Calculated properties

When tetragonal InCu2BSe4 (#82) is calculated with r2SCAN, the Kurtz–Perry effective second-harmonic generation coefficient dKP is 71.5 pm/V, the maximum SHG coefficient d for parallel pump and harmonic polarizations is 97.7 pm/V and the Miller's rule coefficient Δ is 0.124 pm/V.

We ran r2SCAN on monoclinic Mg4SrBa3F16 (#8) (remark: signs depend on the cell's orientation) and found that its e31 coefficient is 0.64 C/m2, its e32 coefficient is 0.09 C/m2, its e33 coefficient is -0.07 C/m2 and its e35 coefficient is -0.15 C/m2.

When Sc2S3 (P-1) is calculated with r2SCAN, the static dielectric constant is 19.5.

We ran HSE06+SOC on hole carriers in monoclinic V2SnSrO8 (#15) and found that its thermopower S with 1e+18 carriers/cm³ at 600 K is 777 μV K⁻¹, its thermopower S with 1e+19 carriers/cm³ at 600 K is 579 μV K⁻¹, its thermopower S with 1e+20 carriers/cm³ at 600 K is 381 μV K⁻¹ and its thermopower S with 1e+21 carriers/cm³ at 600 K is 188 μV K⁻¹.